Simulation summary

Crystal	Space group	System	measured	Functional	Length of lattice vector a [Å]	c [Å]	Density [g/cm³]	avg. NN distance r$_{NN}$ [Å]	ε$_⊥$ (normal to the (0001) plane) [%]
Li2ZrF6	P-31m	+1% biaxial strain in the (0001) plane	unstrained Li2ZrF6 (P-31m): a = 4.98, c = 4.66 Å	PBEsol	5.023	4.603	3.618	2.022	-0.733